IrSnSe4 (P2/m, monoclinic); rVV10; formation energy: -0.3 eV/atom
CaAuZn3 (I4mm, tetragonal); vdW-DF3-opt2; formation energy: -0.4 eV/atom
titanium monoboride (I41/amd, tetragonal); optPBE-vdW; formation energy: -0.8 eV/atom [experiment: TiB (Pnma): formation enthalpy -160.25 kJ/mol (298 K)]
Cs2La2TeSe3 (P3m1, trigonal); HSE; formation energy: -1.9 eV/atom
PdAg2Sn4 (C2/m); optPBE-vdW; formation energy: -0.1 eV/atom
KScSSe (R3m, rhombohedral); SCAN+rVV10; formation energy: -2.0 eV/atom
RbSbTe2 (R3m, rhombohedral); PET-OMat-S (machine-learned potential); formation energy: -0.5 eV/atom
HfVSi (P4/nmm); GGA-PBEsol; formation energy: -0.8 eV/atom
Hf4ZrSSe9 (Cm, monoclinic); rMS-RPBEl (remark: doubtful: it includes the strain energy of another functional's geometry); formation energy: -1.3 eV/atom
Ga5Al3PSb7 (Pmm2, orthorhombic); HSE (remark: doubtful: it includes the strain energy of another functional's geometry); formation energy: -0.3 eV/atom
V3Rh2 (C2/c, monoclinic); GGA-PBEsol; formation energy: -0.2 eV/atom
Pd3Sb (Pm-3m, cubic); HSE; formation energy: -0.5 eV/atom